PBEsol run on In5PSb4 [R3m] finished: theoretical band-gap energy = 0.00 eV
HSE06 run on Ag3P [Pm-3m] finished: theoretical band-gap energy = 1.98 eV
HSE06 run on MnAl6Sn2 [P-62m] finished: theoretical band-gap energy = 0.00 eV
HSE06 run on MgZnSe2 [Pmm2] finished: theoretical band-gap energy = 2.88 eV
HSE06 run on W2Mn3Au [P63/mmc] finished: theoretical band-gap energy = 0.00 eV
DD-r²SCANH run on C6H2B2Cl2Se4 [P-1], -1% biaxial strain in the (001) plane finished: theoretical band-gap energy = 5.01 eV
DD-RSH-CAM run on Al2SSe2 [Cc], -1% uniaxial strain along [001] finished: theoretical band-gap energy = 4.19 eV
LDA run on Ag4In3Sn3 [P3m1] finished: theoretical band-gap energy = 0.00 eV
LDA (VWN) run on inverse Heusler Ti2FeGa [F-43m] finished: theoretical band-gap energy = 0.00 eV
WC run on ordered PbS0.25Te0.75 [R-3m], (0001) in-plane biaxial strain of +3% finished: theoretical band-gap energy = 0.30 eV
r²SCAN+D3(BJ) run on ordered In1.5Al1.5NAs2 [P3m1] finished: theoretical band-gap energy = 0.00 eV
HSE06 run on ordered Hg0.4Cd0.6Se [R3m] finished: theoretical band-gap energy = 0.58 eV
HSE06 run on YPd [Cmcm] finished: theoretical band-gap energy = 0.00 eV
HISS run on FeCo2Rh [I-4m2] finished: theoretical band-gap energy = 0.00 eV
rSCAN run on Li3NiO2 [P42/mnm] finished: theoretical band-gap energy = 0.82 eV
HSE06 run on GaB2N2P [Fmm2] finished: theoretical band-gap energy = 2.15 eV
DD-r²SCANH run on C10H20MgO12 [P-1], P = 1.5 GPa finished: theoretical band-gap energy = 6.07 eV
revTPSS run on Hf2SnS4Te2 [P3m1] finished: theoretical band-gap energy = 0.00 eV
HSE06 run on AgHg2InSe4 [Fmm2] finished: theoretical band-gap energy = 0.38 eV
DD-RSH-CAM run on LiGaCl4 [I-4], P = 0.5 GPa finished: theoretical band-gap energy = 8.67 eV
HSE06+D3 run on beta-acetonitrile (C2H3N), uniaxial strain ε = +1.5% along [010] finished: theoretical band-gap energy = 8.19 eV
PBEsol+DMFT run on Nb2MnIn [P4/mmm] finished: theoretical band-gap energy = 0.00 eV
N12-SX run on FrKNaBi [P-3m1] (remark: doubtful: the gap is so narrow that the bands may be crossed or inverted) finished: theoretical band-gap energy = 0.14 eV
PBEsol run on Bi2GeO5 [Cmc21], (001) in-plane biaxial strain of +1.5% finished: theoretical band-gap energy = 2.33 eV; vs measured: Bi2GeO5 (orthorhombic, Cmc21): optical gap = 3.35 eV (powder, nanostructure, from absorption edge near 370 nm, nanosheet microflowers, UV-vis diffuse reflectance)